PBEsol predicts that LaNaTl2F6 [I4/m, #87] (remark: doubtful) has an orientationally averaged effective hole mass (harmonic average) of 2.484 m0. LDA predicts that C16H11N3 [P-1, #2] (external pressure of 3 GPa) has an orientationally averaged effective hole mass (harmonic average) of 1.634 m0. PBEsol predicts that Al4ZrTi2O12 [R-3] (+3% uniaxial strain along [11-20], other dimensions held) (remark: doubtful) has an orientationally averaged effective hole mass (harmonic average) of 1.388 m0. r2SCAN gives Cd6SSeTe4 [Cm, #8] an orientationally averaged effective hole mass (harmonic average) of 0.335 m0, a Voigt–Reuss–Hill shear modulus of 10.45 GPa, a modulus of elasticity (Hill average) of 27.78 GPa, a νH of 0.330 and a polycrystalline longitudinal sound velocity of 2.752 km/s. AK13 gives NSe [P21/c] (remark: doubtful) an orientationally averaged effective hole mass (harmonic average) of 2.220 m0. mBEEF predicts that Mg7Se6Te [R3m, #160] has an orientationally averaged effective hole mass (harmonic average) of 0.566 m0. PBEsol gives ScSb2O4Cl [P4/mmm, #123] an orientationally averaged effective hole mass (harmonic average) of 0.675 m0, a Voigt–Reuss–Hill shear modulus of 52.31 GPa, a modulus of elasticity (Hill average) of 132.1 GPa, a single-crystal elastic constant C11 of 207.9 GPa and a single-crystal elastic constant C12 of 127.7 GPa. GLLB-SC gives SbH4Br [P4/nmm, #129] an orientationally averaged effective hole mass (harmonic average) of 1.116 m0. r²SCAN+D3(BJ)-ATM gives C11H24Cl6Tl2Te2 [P-1, #2] an orientationally averaged effective hole mass (harmonic average) of 4.230 m0. LDA predicts that post-aragonite CaCO3 (external pressure of 8 GPa) has an orientationally averaged effective hole mass (harmonic average) of 1.305 m0. optB88-vdW predicts that Ga3Al3Sb2PAs3 [Cm] (-3% uniaxial strain along [100]) has an orientationally averaged effective hole mass (harmonic average) of 0.159 m0. GFN1-xTB (tight binding) predicts that Mo2WSe6 [P-6m2, #187] (-1.5% (0001) biaxial strain) (remark: doubtful: it relaxed to a cell whose proportions differ from the given one's by over 8%) has an orientationally averaged effective hole mass (harmonic average) of 1.060 m0, a strain energy of 4.739 meV/atom and an average in-plane stress (tensile positive) of -2.586 GPa. r²SCAN+D3(BJ) gives C6FI2N3O6 [C2, #5] (external pressure of 1 GPa) (remark: doubtful) an orientationally averaged effective hole mass (harmonic average) of 4.573 m0. N12 predicts that 8H-ZnS (+1.2% (11-20) biaxial strain) has an orientationally averaged effective hole mass (harmonic average) of 0.499 m0. When unstrained ZnS (phase not stated) is measured, the hole mass is 0.57 m_e (average weighted mass). PBEsol predicts that Ca5B3O9F [Cm] (remark: doubtful) has an orientationally averaged effective hole mass (harmonic average) of 2.865 m0. rev-vdW-DF2 gives SnMgSi2O6 [R-3, #148] (R3 ordering, 75% unlike pairs) an orientationally averaged effective hole mass (harmonic average) of 0.844 m0 and an E_rel (reference: R3 ordering, 100% unlike pairs) of 14.12 meV/atom. r²SCAN+D3(BJ) gives LaClAt2 [R3m] (+1% biaxial strain in the (0001) plane) an orientationally averaged effective hole mass (harmonic average) of 0.534 m0, a strain energy of 1.823 meV/atom and an average in-plane stress (tensile positive) of 0.793 GPa. MS1 predicts that BaCaHf2O6 [Fm-3m] (on the lattice of BaSrHf2O6) (remark: doubtful) has an orientationally averaged effective hole mass (harmonic average) of 1.293 m0. WC predicts that InAl5P2As4 [P3m1, #156] has an orientationally averaged effective hole mass (harmonic average) of 0.261 m0. LDA predicts that Al6Si5 [R-3c] (+2% uniaxial strain along [0001], other dimensions held) has an orientationally averaged effective hole mass (harmonic average) of 0.336 m0, a strain energy of 3.935 meV/atom and a tension-positive uniaxial stress of 3.336 GPa. r²SCAN+D3(BJ) predicts that C10H15N3S8 [P1, #1] (remark: doubtful) has an orientationally averaged effective hole mass (harmonic average) of 7.578 m0. rev-vdW-DF2 gives CCl2F2 [Fdd2, #43] (external pressure of 1 GPa) (remark: doubtful: two programs disagree under rev-vdW-DF2) an orientationally averaged effective hole mass (harmonic average) of 6.472 m0. BLYP predicts that InSiP [R3m, #160] has an orientationally averaged effective hole mass (harmonic average) of 0.126 m0. LDA gives Bi4S3Te3 [Cm, #8] (-3% (0001) biaxial strain) an orientationally averaged effective hole mass (harmonic average) of 0.335 m0. r2SCAN gives T-NbYO4 (remark: doubtful) an orientationally averaged effective hole mass (harmonic average) of 2.101 m0. MVS predicts that CdSnS2 [P-3m1, #164] has an orientationally averaged effective hole mass (harmonic average) of 0.523 m0. LDA gives Cu2BaGeS4 [I222, #23] (remark: doubtful: the gap is so narrow that the bands may be inverted) an orientationally averaged effective hole mass (harmonic average) of 0.426 m0. TASK predicts that In2VAsO8 [I-4] has an orientationally averaged effective hole mass (harmonic average) of 1.991 m0 and a median optical transition energy of 7.762 eV. LDA predicts that Au2CaSiS4 [I222, #23] has an orientationally averaged effective hole mass (harmonic average) of 0.587 m0. PBEsol predicts that SiO2 [P212121, #19] (+0.5% (001) biaxial strain) has an orientationally averaged effective hole mass (harmonic average) of 1.760 m0, a strain energy of -0.095 meV/atom and an average in-plane stress (tensile positive) of 0.197 GPa. PBEsol+D3 predicts that BiSr2SbO6 [R-3, #148] (external pressure of 8 GPa) (remark: doubtful) has an orientationally averaged effective hole mass (harmonic average) of 1.198 m0. r²SCAN+rVV10 gives C4HN5 [P21/c, #14] (+1.6% (010) biaxial strain) an orientationally averaged effective hole mass (harmonic average) of 5.874 m0.